DFT results

At the DFT (r2SCAN) level, a Cd_Rh center in CuRhSnSe4 [Imma, No. 74] (1 in 4) shows a calculated maximum bandgap in the neighbourhood of the Fermi energy of 0.352 eV and a calculated E_LUMO − E_HOMO of 0.000 eV. At the DFT (LDA) level, ScAu3 [Pmmn, No. 59] (remark: doubtful: it includes the strain energy of another functional's geometry) shows an E_f of -0.71 eV per atom.